Simulation summary

compound; case; functional; remark; result
a free-standing (011) film of 8 cation layers cut from monoclinic (P21/c) ZrO2; with 1 × (3 O replaced by 2 N) on each face per 38 Å² cell; HSE06 on r²SCAN+rVV10 geometries; "not checked against measurements; the k-mesh can miss a band edge"; electron affinity (mean of both faces) 1.20 eV
freestanding (101)-oriented tetragonal Hf₀.₅Zr₀.₅O₂ (P42/nmc) thin film with a thickness of 5 cation layers; indices in the a, b, c = 3.6, 3.6, 5.2 Å setting, Hf/Zr alternating plane by plane, after adsorption of 3 NH₃ per side per 45 Å² cell; r²SCAN+rVV10; "not checked against measurements; it may have no barrier to the lower form; sensitive to the arrangement of H; only metastable; the k-mesh can miss a band edge"; "electron affinity (from the bulk band edge, face with the higher vacuum level) 0.40 eV; electron affinity (from the bulk band edge, face with the lower vacuum level) 0.32 eV"